DFT results

We ran r²SCAN+SOC on caesium magnesium phosphate (CsMgPO4) [P21/c, monoclinic] and found that its spin-splitting energy ΔE (VB) is 0.00 meV, its spin-splitting parameter α of the valence band is 0.00 eV Å, its energy separation of the spin-split conduction bands is 0.00 meV and its coefficient α of the linear-in-k spin splitting in the conduction band is 0.00 eV Å.